{"formula": "α-cristobalite SiO2(101) with 4.9 single silanols per nm²", "case": "band of the antisymmetric Si-O stretch of O bonded to Mg and two Si (mixed with the bend of OH bonded to Si; 2 modes per cell) at the reacting site before the step Mg-O-H* + HfCl4 → Mg-O-HfCl3* + HCl (earlier: MgCp2 binds at O-H and loses Cp as CpH, then H2O replaces the grafted group's Cp with OH, releasing CpH), 1.6 nm² cell", "xc": "GGA-PBEsol", "remark": "not checked against measurements; other bonds also changed, which the equation doesn't show", "infrared intensity per cell for polarization perpendicular to the surface [km/mol]": 35}
{"formula": "β-Si3N4(0001) with 6.0 NH2 and 6.0 NH per nm²", "case": "band of the antisymmetric Si-N stretch of NH2 bonded to two Si (one mode per cell) at the reacting site after the step N-H* + MoF6 → N-MoF5* + HF, 1.5 nm² cell", "xc": "GGA-PBEsol", "remark": "not checked against measurements; other bonds also changed, which the equation doesn't show; the product may have lower forms; less sure, as it couples to atoms that were held; rough, from few k-points", "in-plane IR intensity per cell (x + y) [km/mol]": 200}
{"formula": "otherwise H-covered Si(111)", "case": "band of the rock of BH2 bonded to Si (one mode per cell) at the reacting site after the step BH3(g) → BH2* + H* (at two neighbouring top atoms (bare Si and bare Si)), 1.2 nm² cell", "xc": "r2SCAN+rVV10", "remark": "not checked against measurements; the product may have lower forms", "infrared intensity per cell for polarization perpendicular to the surface [km/mol]": 0.0}
{"formula": "hydroxylated monoclinic HfO2(001), with 7.6 bridging OH per nm²", "case": "band of the antisymmetric Hf-O stretch of OH bonded to two Hf (3 modes per cell) at the reacting site before the step O-H* + (O)2HfCl2* → (O)3HfCl* + HCl (earlier: HfCl4 binds at O-H and loses Cl as HCl, then the grafted group loses Cl as HCl to another O-H; one surface proton had also moved), 1.1 nm² cell", "xc": "GGA-PBEsol", "remark": "not checked against measurements; less sure, as it couples to atoms that were held", "infrared intensity per cell for polarization perpendicular to the surface [km/mol]": 21}